First-principles data

DFT-HSE06 gives an N vacancy near the interface of Al2O3 on Al0.25Ga0.75N(0001) (6.1 Å into the Al0.25Ga0.75N from interface 2, the N face, (000-1), of Al0.25Ga0.75N against Al2O3, at a site bonded to 1 Al + 3 Ga) (remark: one site in one model; this method missed its lab check) an isotropic Ga-69 hyperfine coupling of the atom with the most spin (charge state 0) of 1674.8 MHz. DFT-HSE06 gives an N vacancy near the heterointerface of Al₀.₂₅Ga₀.₇₅N grown pseudomorphically on GaN(0001) (interface 2: N-polar GaN(000-1) against Al₀.₂₅Ga₀.₇₅N, site 6.2 Å into GaN with 4 Ga neighbours) (remark: one site in one model; this method missed its lab check) an isotropic Ga-69 hyperfine coupling of the atom with the most spin (charge state +2) of 71.0 MHz. DFT-HSE06 gives an N vacancy near the heterointerface of Al₀.₅Ga₀.₅N grown pseudomorphically on GaN(0001) (1.0 Å into Al₀.₅Ga₀.₅N from interface 1, the Ga-polarity (0001) surface of GaN adjoining Al₀.₅Ga₀.₅N, 1 Al + 3 Ga first neighbours) (remark: one site in one model; this method missed its lab check) an isotropic Ga-69 hyperfine coupling of the atom with the most spin (charge state 0) of 1219.0 MHz. DFT-HSE06 gives a Ga dangling bond (backed by three N) with added H near the interface of SiO2 on the polar faces of GaN (at a depth of 0.7 Å in GaN, measured from interface 1 between its Ga face (0001) and SiO₂) (remark: one site in one model; the passivant doesn't stay bonded at the defect; the defect moves or rebonds away from this site; this method missed its lab check) an isotropic Ga-69 hyperfine coupling of the atom with the most spin (charge state +1) of 2113.9 MHz. DFT-HSE06 predicts that a-Al₂O₃/a-InGaZnO₄ interface with a nearby oxygen vacancy (interface 1, depth 5.1 Å into a-InGaZnO₄, CN(Ga) = 2, CN(Zn) = 2) (remark: one site in one model; this method missed its lab check) has an isotropic Ga-69 hyperfine coupling of the atom with the most spin (charge state +1) of 1660.1 MHz. DFT-HSE06 predicts that a-HfO₂/a-InGa₃Zn₂O₈ interface with a nearby oxygen vacancy (interface 1, depth 6.3 Å into a-InGa₃Zn₂O₈, CN(Ga) = 2, CN(In) = 1) (remark: one site in one model; this method missed its lab check) has an isotropic Ga-69 hyperfine coupling of the atom with the most spin (charge state +1) of 1354.6 MHz. DFT-HSE06 predicts that interstitial H near the a-Al₂O₃/a-In₃GaZn₂O₈ interface (d = 0.2 Å from interface 2 into a-Al₂O₃, bonding: 1 O (q = +1), 1 Ga (q = -1)) (remark: one site in one model; the H stays a proton, with its electrons on the stack's own atoms; this method missed its lab check) has an isotropic Ga-69 hyperfine coupling of the atom with the most spin (charge state 0) of 3294.6 MHz. DFT-HSE06 predicts that an O vacancy near the interface of amorphous SiO2 on amorphous InGaZnO4 (6.4 Å into the amorphous InGaZnO4 from interface 1, at a site bonded to 1 Ga + 1 In + 1 Zn) (remark: one site in one model; this method missed its lab check) has an isotropic Ga-69 hyperfine coupling of the atom with the most spin (charge state +1) of 1490.4 MHz.